With HISS, we obtain for a P-substituted Ge dangling-bond site (two Ge and one O back-bonds) near the GeO$_2$/Ge(001) interface (0.8 Å into the Ge from interface 1) (remark: one site in one model; one charge is only metastable; the same calculation in HSE06 missed its lab check) a transition level above valence band of Ge (+1/0) of -0.43 eV.